compound, space group, case, theory, remark, result
pre-abstraction complex for Ti(CH₃)Cl₃ + OH → Ti(CH₂)Cl₃ + H₂O (gas phase), -, doublet, PBE0-D3(BJ)//ωB97X-D3(BJ), not checked against measurements, enthalpy at 298 K relative to the separated reactants -90.9 kJ/mol
reaction of VOCl₃ with SiH₂Cl₂ to form VO(SiHCl₂)Cl₂ and HCl in the gas phase, -, -, ωB97X-D3(BJ), -, "activation entropy at 298 K and 1 bar (from separated reactants, singlet path) -159.8 J/(mol K); zero-point contribution to the activation enthalpy (from separated reactants, singlet path) -5.3 kJ/mol"
aqueous species Fe(C₅H₁₁NO₂S)(OH)(H₂O)₄²⁺, -, "octahedral, sextet, ligand bound by 1 carboxyl O, protonated at amine N; ligand, in any protonation state: L-methioninate", B3LYP-D4/C-PCM with no outer waters, -, highest harmonic wavenumber 3812 cm-1
α-aluminium oxide, "R-3c, No. 167", "Cuᵢ–La_Al center, charge +3, spin 1, about C1 symmetry, nucleus: O with 1 Cu at 1.87 Å, 3 Al at 1.89 to 2.11 Å and 1 La at 2.53 Å, 1.87 Å from the atom with the most spin", r²SCAN on HSE06 geometries, -, quadrupole coupling eQVzz/h of ¹⁷O -3.81 MHz; net spin on the atom (in its Voronoi cell) 0.191 electrons
"Ge(100)-(2×1) with one SH and one H per dimer, all SH on the same side of the dimer row", -, "reaction S-H* + WF6 → S-WF5* + HF (first ligand exchange), 1.28 nm² cell", r²SCAN+rVV10, -, zero-point correction to the activation barrier (from the adsorbed state) -0.03 eV; zero-point correction to the transition-state energy (relative to the separated reactants) -0.02 eV; zero-point correction to the adsorption energy before reaction 0.01 eV; zero-point correction to the reaction energy (from the separated reactants to the separated products) -0.02 eV
HfF4(100) with one added HfF4 unit, -, "reaction Hf* + 4 F* + 3 SiH4(g) → HfH3F(g) + 3 SiH3F(g) at the added Hf atom (originally bonded to 6 F), 1.52 nm² cell", RPBE//r²SCAN+rVV10, r2SCAN+rVV10 missed its lab check on which materials etch, overall reaction energy per atom removed 3.44 eV
shorted MIM structure with iridium-terminated IrAl(001) plates and a (001)-oriented P4mm PbZr₀.₅Ti₀.₅O₃ insulator, -, "16 cation planes thick, ending in (Zr,Ti)O2 below and PbO above, ordered alloy, CsCl-type IrAl strained to fit the film, abrupt single-domain model, polarized toward the top interface, planes counted from the interface that the polarization points away from", r²SCAN+rVV10, not checked against measurements; the electrode is strained by up to 5.7%, density of states at the Fermi level in cation plane 13 0.00040 per eV per cation; density of states at the Fermi level in cation plane 14 0.0027 per eV per cation; density of states at the Fermi level in cation plane 15 0.010 per eV per cation; density of states at the Fermi level in cation plane 16 0.18 per eV per cation
gas-phase oxidative addition Rh(MeCp) + CH3CH2I → Rh(C2H5)(MeCp)I, -, -, ωB97X-D3(BJ), -, "C-I distance (broken bond, in the product) 3.30 Å; C-I Mayer bond order (broken bond, in the product) 0.00; Rh-C distance (new bond in the product) 2.03 Å; Rh-C Mayer bond order (new bond in the product) 0.91; Rh-I distance (new bond in the product) 2.62 Å; Rh-I Mayer bond order (new bond in the product) 0.84"
the gas-phase oxidative addition Rh(Me-amd)(CO)2 + H2S → RhH(Me-amd)(SH)(CO)2, -, "Me-amd: N,N'-dimethylacetamidinate", ωB97M-V//ωB97X-D3(BJ), this method missed its lab check on activation energies, "activation enthalpy at 298 K (from separated reactants, singlet path) 72.2 kJ/mol"
"hydroxylated m-HfO₂(-111) termination (per nm²: 2.3 terminal OH, 2.3 μ-OH, 2.3 H₂O)", -, "Br atom (bonded to Hf of the surface; accepting 2 H bonds from O) of reacted HBr (split into Br (on Hf) and H (on O)), coverage 0.76 per nm²", r²SCAN ΔSCF on r²SCAN+rVV10 geometries, "its lab check passed, but had no case like this; other products may be lower", "core-level Br 3d5/2 binding energy (from the vacuum level of the adsorbate-free surface, calibrated to one measured line) 73.30 eV"
Mn on the Ti site at the (113) twin boundary in C54 TiSi₂, -, "substituting for Ti 0.5 Å from the boundary plane, one solute atom per 0.72 nm², with a the shortest axis and c the longest", DFT-r2SCAN, not checked against measurements, segregation energy from a substitutional site in bulk TiSi2 (negative if bound) 0.01 eV
rutile stannic oxide, "P4₂/mnm, No. 136", "Cr_Sn, net spin 2 μB at charge +2 and 1 μB at charge +1", DD-r²SCAN, the spin is unsure; such values missed their lab check, emission width at 0 K (electron capture at charge +2) 0.51 eV
"indium gallium oxide (amorphous, 1 In per 5 Ga)", -, "O atom (neighbours Ga at 1.81 Å (which has 4 O), In at 2.18 Å (6 O), In at 2.32 Å (5 O); 3.13 Å from the defect) at an O vacancy holding one H (charge -1; as H on metal; the missing O was bonded to 1 In and 2 Ga; nearest metals Ga at 1.7 Å, In at 1.9 Å, Ga at 2.1 Å, Ga at 3.1 Å and Ga at 3.6 Å)", DFT-r2SCAN, "not checked against measurements; a learned potential made the glass; metals trap two of the electrons, and in HSE06 such forms are almost never as stable as charge +1; without the cell's charged background, about 0.2 eV higher per unit of positive charge; with the core hole its sign may differ", initial-state O 1s binding-energy shift (relative to its element's mean in the defect-free film) -0.64 eV; initial-state O 1s binding-energy shift (relative to the same atom without the defect) -1.12 eV
uncovered GaAs (110) crystal face, -, "etch step NF3(g) → F (on 1 Ga) + NF2 (on 1 As) (NF3 breaking its N-F bond), 1.35 nm² cell", rev-vdW-DF2//r²SCAN+rVV10, not checked against measurements, adsorption energy before reaction (negative if bound) -0.15 eV; reaction energy (from the separated reactants to the product) -2.02 eV
"gallium zinc oxide (amorphous, 2 Ga per 1 Zn)", -, "Ga atom (neighbours O at 1.90, 1.91, 1.94, 1.94 and 1.94 Å; nearest metal Ga at 2.88 Å; 2.41 Å from the defect) at interstitial H (charge +1; as a hydroxyl; nearest metals Zn at 2.3 Å, Ga at 2.4 Å, Ga at 2.9 Å, Zn at 3.0 Å and Ga at 3.1 Å)", DFT-r2SCAN, "not checked against measurements; a learned potential made the glass; includes a lasting rearrangement of the glass; without the cell's charged background, about 0.2 eV higher per unit of positive charge; with the core hole its sign may differ", initial-state Ga 1s binding-energy shift (relative to its element's mean in the defect-free film) 0.09 eV; initial-state Ga 1s binding-energy shift (relative to the same atom without the defect) 0.28 eV
"Ge(GeH₃)₃-GeH₃ + HF + H₃O⁺ in water, Ge-Ge bond cleavage (cluster model of germanium)", -, "3 further explicit waters, etchant at 1 mol/L, its parts already together, an alternative to the lowest path found, direct path with no adduct", PBE0-D3(BJ)/SMD//B3LYP-D4, this method missed its lab check; ωB97M-V's barriers for Ge and SiGe are far above those from measured etch rates, Gibbs energy barrier at 25 °C (largest rise from the reactants or any minimum reached first) 182.6 kJ/mol
Si (elemental silicon), -, "Pt_Si–Bi_Si center, net spin 1 μB at charge 0 and 0 μB at charge -1, in a metastable form at charge -1", DFT-r2SCAN, the spin is unsure; such values missed their lab check, emission width at 0 K (hole capture at charge -1) 0.07 eV
"TiO₂:Sr,Ta (rutile, 1 Sr_Ti + 2 Ta_Ti in 16 f.u.)", -, "lowest arrangement found, stress-free, space group P1, the ideal rutile cell's axes a ≤ b, single domain at 0 K and fixed strain", r²SCAN+rVV10 with PBEsol's Born charges and ε∞, "this method missed its lab check; the rutile cell can't hold a distortion that may lower it; the cell is polar, so this may be a frozen ferroelectric's response; undoped rutile TiO2 comes out much too soft", lowest principal static permittivity 117; middle principal static permittivity 130; highest principal static permittivity 184
MoCl₄* → MoCl₃* + Cl* on Mo(321) precovered with 10.8 O/nm², -, 1.11 nm² cell, harmonic transition-state theory on optB88-vdW//rev-vdW-DF2, "the same calculation in rev-vdW-DF2 missed its lab check on clean surfaces' barriers; the layer rearranges into a higher form than its reference, and a lower one may exist; may be too fast, as any rise to the separated fragments isn't counted", "log10 of the reaction probability per collision from the gas (300 °C, if the layer doesn't block it) 0.0"
additional C atom in a-Ir₄₅Ta₅₅, -, "in one cell, at the most stable site, with nearby atoms Ta 2.16, Ta 2.17, Ta 2.17, Ta 2.18, Ta 2.21, Ta 2.22 Å away", DFT-r2SCAN, a learned potential made the glass, vibrational frequency of C in the fixed host (lowest of three modes) 594 cm⁻¹; vibrational frequency of C in the fixed host (middle of three modes) 621 cm⁻¹; vibrational frequency of C in the fixed host (highest of three modes) 681 cm⁻¹
reaction Ir(MeCp)(chd)* → Ir(MeCp)* + chd* on Ir(211) precovered with 1.6 (MeCp) per nm², -, "1.82 nm² cell, chd: 1,3-cyclohexadiene", harmonic transition-state theory on optB88-vdW//rev-vdW-DF2, "the same calculation in rev-vdW-DF2 missed its lab check on clean surfaces' barriers; may be too fast, as any rise to the separated fragments isn't counted", "log10 of the reaction probability per collision from the gas (300 °C, if the layer doesn't block it) 0.0"
bare TiN(100), -, "surface Ti atom (bonded to 5 N, and to N of the adsorbate; 0.1 Å above the adsorbate-free surface's top heavy atom; one of 4 alike) beside the adsorbed product of the step Hf(NMe2)3* → Hf(NMe2)2* + NMe2* (earlier: Hf(NMe2)4 dissociates at its bond to NMe2), coverage 0.86 per nm²", PBEsol ΔSCF on r²SCAN+rVV10 geometries, "its lab check passed, but had no case like this; the program warned about the relaxation's electronic state; the product may have lower forms", core-level Ti 2p3/2 binding-energy shift (relative to the substrate's own line) 0.09 eV
4H-SiC (P63mc) with Cd on 1.56% of the C sites (7.6×10²⁰ cm⁻³), -, "periodic array of neutral dopants, site beside 4 Si (hexagonal), at the undoped r2SCAN lattice, site symmetry 3m, no spin-orbit coupling", HSE06 on r²SCAN geometries, not checked against measurements, calculated mean energy of the majority-spin impurity band in the gap (above the valence band edge) 1.73 eV; calculated bottom of the majority-spin impurity band in the gap (above the valence band edge) 1.47 eV; calculated top of the majority-spin impurity band in the gap (above the valence band edge) 1.99 eV; filling of the majority-spin impurity band in the gap 100 %; share on Cd of the majority-spin impurity band in the gap 29 %; share on Cd's neighbors of the majority-spin impurity band in the gap 29 %
a bilayer of ZrSSe (S-Zr-Se from the bottom) on ZrS2 in AbC AcB stacking, -, "sites lettered from the bottom, anions in capitals, strained to a common lattice", rev-vdW-DF2 with spin-orbit coupling, not checked against measurements, valence band maximum relative to the vacuum above (at Γ) -5.829 eV; share of the valence band maximum on layer 1 from the bottom 0.00 %; share of the valence band maximum on layer 2 from the bottom 100 %; conduction band minimum relative to the vacuum above (at M) -5.440 eV; share of the conduction band minimum on layer 1 from the bottom 87 %; share of the conduction band minimum on layer 2 from the bottom 13 %
reaction of AlCl₂(H₂O)–OAl(OH)₂(H₂O) (model compound for Al₂O₃) with HF and the H₃O⁺ ion that cleaves the Al–O linkage in water, -, "3 further explicit waters, etchant at 1 mol/L, its parts already together, a path on which the metal first binds the new group", ωB97M-V/SMD//B3LYP-D4, "this method missed its lab check; the change with temperature is unreliable; the metal has fewer neighbors than in many solids, so may react far more easily than its film; the metal may hold too few waters; ωB97M-V's barriers on metals are below measured ones; forms with a further bridge, which can be much lower, were left out", "Gibbs energy barrier at 80 °C (largest rise from the reactants or any minimum reached first) 46.4 kJ/mol; log10 of the Eyring rate per bond in s⁻¹ (80 °C, 1 mol/L of preassociated etchant) 6.0"
V (vanadium metal), "Im-3m, No. 229", interstitial boron (Bᵢ) diffusion, r²SCAN+rVV10 + harmonic transition-state theory on rescaled r²SCAN geometries and vibrations, "the same calculation in r2SCAN missed its lab check on diffusivities; run without spin, though r2SCAN would give the crystal moments", log10 of the diffusivity in m²/s (100 °C) -13.5; log10 of the diffusivity in m²/s (400 °C) -10.1; log10 of the diffusivity in m²/s (800 °C) -8.6; activation energy of diffusion (Arrhenius slope at 400 °C) 0.56 eV; log10 of the diffusion prefactor D0 in m²/s (400 °C) -6.0
"indium zinc oxide (amorphous, 1 In per 2 Zn)", -, "O atom (bonded to 2 In and 2 Zn at 1.92 to 2.58 Å), defect-free, quenched sample 4", HSE06 on r²SCAN geometries, such values missed their lab check; a learned potential made the glass, quadrupole coupling C_Q of ¹⁷O 3.30 MHz
bulk diffusion of Cu in Al, -, -, DFT-PBEsol, the same calculation in r2SCAN missed its lab check, migration barrier of the pair of substitutional Cu and a vacancy on Al sites 0.59 eV
amorphous SiO2 with 4.1 OH per nm², -, "etch step (*O)3SiF + CF2(g) → (*O)2SiF-CF2-*O (CF2 inserting into the Si-O back bond), at a site with one Si that starts bonded to F at 1.58, O at 1.60, O at 1.61 and O at 1.63 Å, whose 1.60 Å bond breaks, 1.45 nm² cell", transition-state theory on HSE06-D3(BJ)//r²SCAN+rVV10, "r2SCAN+rVV10 missed its lab check on barriers; one patch of a glass that a learned potential made; one site of one small amorphous model; the reference surface relaxed to a lower form; the surface is metastable, as it has a lower form", "log10 of the rate of crossing the barrier in s⁻¹ (from the gas at 1 Torr, per free site, 25 °C) -8.5; log10 of the rate of crossing the barrier in s⁻¹ (from the gas at 1 Torr, per free site, 250 °C) -4.6; log10 of the rate of crossing the barrier in s⁻¹ (from the gas at 1 Torr, per free site, 600 °C) -2.4; log10 of the rate constant of crossing the barrier in s⁻¹ (from the adsorbed state, 25 °C) 0.8"
Ni₂Al₃, "P-3m1, No. 164", "vacancy-assisted scandium migration, on Al's site, paired with a vacancy of Al", optB86b-vdW on r²SCAN geometries, not checked against measurements; the host rearranges differently round the pair and the lone vacancy; in the lowest pair an atom of Ni has filled the Al vacancy and left its own site empty, solute-vacancy binding energy (positive if they attract) 0.73 eV
shorted capacitor of polar (Pca21) Hf0.5Zr0.5O2 (001) on Ti-ended TiN(111) and under Al(111), -, "8 cation planes thick, ordered alloy, rock-salt TiN and fcc Al strained to fit the film, abrupt single-domain model, polarization counted from cubic fluorite, polarized away from the top interface", r²SCAN+rVV10, the same calculation in HSE06 missed its lab check; the top electrode is strained by up to 6.9%; an electrode reconstructed; the film became distorted at an interface, electron barrier (interface that the polarization points away from) 1.30 eV; electron barrier (interface that the polarization points toward) 0.38 eV; hole barrier (interface that the polarization points away from) 3.25 eV; hole barrier (interface that the polarization points toward) 4.17 eV
gaseous B(vinyl), -, name: vinylboron, binary-encounter-Bethe (BEB) theory on Hartree-Fock orbitals with an ωB97M-V threshold, this method missed its lab check, peak total electron-impact ionization cross section 7.00 Å²